{"formula": "bare Ru(0001) surface versus a methylated amorphous SiO₂ surface used to model SiOCH, with 2.8 Si-CH₃ and 1.4 OH per nm²", "case": "initial uptake of tricarbonyl(2,3-dimethylbutadiene)ruthenium after the inhibitor butanal (100 Pa; a full layer wherever it stays), precursor supplied at 10 Pa", "xc": "transition-state theory on rev-vdW-DF2//r2SCAN+rVV10 (no better than guessing on published processes)", "remark": "this method missed its lab check on sticking probabilities; first steps on ideal surfaces, not a film's selectivity; one patch of a glass that a learned potential made; the limits are for a further step that takes 1 s or no time; the slab may have a lower form; this approach missed its lab check on selectivity; uptake on Ru(0001) may be too high; uptake on SiOCH may be too low", "lower estimate of log10 of the relative uptake rate, Ru(0001) vs. SiOCH, at T = 250 °C": -3.3, "lower estimate of log10 of the relative uptake rate, Ru(0001) vs. SiOCH, at T = 350 °C": -3.6, "upper bound of log_10(r_Ru(0001)/r_SiOCH), r = uptake rate, at 250 °C": -0.8, "upper bound of log_10(r_Ru(0001)/r_SiOCH), r = uptake rate, at 350 °C": -1.2}